tetragonal BaLaCo₂O₆ [P4/mmm], spins ferromagnetic by r2SCAN -> calculated Eg 0.0 eV